DFT results

Q: What does GW (G₀W₀@PBE) give for PtRu (P4/mmm) (+2.25% [001]/[100] shear strain)?
A: The computed bandgap energy is 0.00 eV.